DFT results

At the GGA-PBEsol level, Hg₂STe in Pmc2₁, no. 26 shows an incompressibility of 49 GPa. According to GGA-PBEsol, Mg₂TaN₃ in C2/m, no. 12 has an incompressibility of 194 GPa. At the SevenNet-l3i5 (machine-learned potential) level, Ca₆Tl₂O in Fm-3m, no. 225 shows an incompressibility of 24 GPa. At the r²SCAN level, Ti₂CrAg in P4/mmm, no. 123 shows an incompressibility of 136 GPa. At the MACE-MPA-0 (machine-learned potential) level, W₃Mo₃Ni₂ in P4mm, no. 99 shows an incompressibility of 279 GPa. According to r2SCAN+rVV10, NaNCO in Cmcm has an incompressibility of 33 GPa. According to PET-OMAD-S (machine-learned potential), Ti₂MoGe₆ in C222, no. 21 has an incompressibility of 134 GPa. At the PET-OMat-S (machine-learned potential) level, EuPd5 in F-43m shows an incompressibility of 110 GPa. According to PET-OMat-S (machine-learned potential), Nb₂RuAg₃ in P6₃/mmc, no. 194 has an incompressibility of 144 GPa. According to SevenNet-l3i5 (machine-learned potential), BaCu₂Ge in P6₃/mmc, no. 194 has an incompressibility of 54 GPa. At the GGA-PBEsol level, VMnFeSn in F-43m shows an incompressibility of 225 GPa. According to GGA-PBEsol, LaLiIn₅ in P4/mmm, no. 123 has an incompressibility of 49 GPa. According to PET-MAD-S 1.6 (machine-learned potential), BaSrLi₂Sb₂ in P-3m1, no. 164 has an incompressibility of 32 GPa. According to HSE, FrKMnF₅ in Pmmm, no. 47 has an incompressibility of 22 GPa. At the vdW-DF2 level, PtSe2 in R-3m shows an incompressibility of 32 GPa. When InN (Fm-3m) is measured, the bulk modulus is 163 GPa (rock-salt, high-pressure phase, zero-pressure value, energy-dispersive XRD). At the PET-OMAD-S (machine-learned potential) level, B1 indium nitride shows an incompressibility of 172 GPa. At the GGA-PBEsol level, RbAgC₂ in P4₂/mmc, no. 131 (at the lattice parameters of CsAgC₂) shows an incompressibility of 21 GPa. According to GGA-PBEsol, W₄AuGeC₂ in P-6m2, no. 187 has an incompressibility of 258 GPa. According to rVV10, SiSe2 in P-3m1 has an incompressibility of 40 GPa. According to GGA-PBEsol, YCrCo₆ in P4/mmm, no. 123 (remark: doubtful) has an incompressibility of 176 GPa. According to GGA-PBEsol, HfNb₃Pt₈ in Immm, no. 71 has an incompressibility of 250 GPa. At the SevenNet-0 (machine-learned potential) level, MoCo5 in Cmmm shows an incompressibility of 233 GPa. At the r²SCAN level, TaPd in R-3m, no. 166 shows an incompressibility of 206 GPa. According to AM05, K₂YBiS₄ in P2/m, no. 10 has an incompressibility of 42 GPa.